## cubic Pt (space group Fm-3m), interstitial P atom, under 1 bar of P2, if no compound forms
PBEsol on rescaled r2SCAN geometries results
remark: not checked against measurements; run without spin, though r2SCAN would give the crystal moments; beyond the dilute limit, so only a formal value
log10 of the solubility in P atoms per host atom (100 °C): -1.9

## orthorhombic ZrSi2 (space group Cmcm), interstitial P atom, P takes a site of Si and pushes that atom out, under 1 bar each of PH3 and H2, if no compound forms
RPBE on rescaled r2SCAN geometries results
remark: not checked against measurements
log10 of the solubility in P atoms per host atom (100 °C): -39.3
log10 of the solubility in P atoms per host atom (400 °C): -21.3
log10 of the solubility in P atoms per host atom (800 °C): -12.8

## hexagonal Ti2AlC (space group P63/mmc), interstitial P atom, under 1 bar of P2, if no compound forms
r2SCAN meta-GGA results
remark: not checked against measurements; beyond the dilute limit, so only a formal value
log10 of the solubility in P atoms per host atom (100 °C): 14.0
log10 of the solubility in P atoms per host atom (400 °C): 5.6
log10 of the solubility in P atoms per host atom (800 °C): 1.8